At the r2SCAN meta-GGA level, Zr3C (R-3m) shows a net moment of 0.00 μB/atom. At the r2SCAN meta-GGA level, Sr6AuZn (I4/mmm) shows a net moment of 0.00 μB/atom. At the r²SCAN+rVV10 level, BiNa2Cl6 (C2/m, monoclinic) shows a net moment of 0.00 μB/atom. According to r2SCAN meta-GGA, Ga2AgBa5 (I4/mcm, tetragonal) has a net moment of 0.00 μB/atom. At the r2SCAN meta-GGA level, PbAg2LiF8 (P1, triclinic) shows a net moment of 0.08 μB/atom. According to r2SCAN meta-GGA, CoCr (Pm-3m, cubic) has a net moment of 1.52 μB/atom. At the r2SCAN meta-GGA level, La5Ba (P4/mmm, tetragonal) shows a net moment of 0.00 μB/atom. At the revPBE+D3 level, η-carbide-type Ni2Ti4O (remark: in its own antiferromagnetic order) shows a net moment of 0.00 μB/atom. At the r2SCAN meta-GGA level, Zn3Pd2Ba4 (C2/m, monoclinic) shows a net moment of 0.00 μB/atom. According to r²SCAN+U+rVV10, V2KCs3Br9 (C2/m, monoclinic) has a net moment of 0.00 μB/atom. At the r2SCAN meta-GGA level, IrTiO4 (Pc, monoclinic) shows a net moment of 0.00 μB/atom. At the r²SCAN+rVV10 level, NpRb2S2Cl2 (I4/mmm, tetragonal) shows a net moment of 0.00 μB/atom. According to r2SCAN meta-GGA, ZnAgSr6 (I4/mmm, tetragonal) has a net moment of 0.00 μB/atom. According to r²SCAN+rVV10, UY3Tl3Se8 (R-3m, rhombohedral) has a net moment of 0.13 μB/atom. According to r²SCAN+U+rVV10, PuMnTlBr6 (P-31c, trigonal) has a net moment of 0.00 μB/atom. According to r2SCAN meta-GGA, PuPaK2O6 (P4/mmm, tetragonal) has a net moment of 0.00 μB/atom. At the r²SCAN+U+rVV10 level, CsSrMnI6 (P1) shows a net moment of 0.00 μB/atom. At the r2SCAN meta-GGA level, YLa4N4 (C2/m, monoclinic) shows a net moment of 0.00 μB/atom. At the r2SCAN meta-GGA level, Pu3InTl2O12 (C2, monoclinic) shows a net moment of 0.17 μB/atom.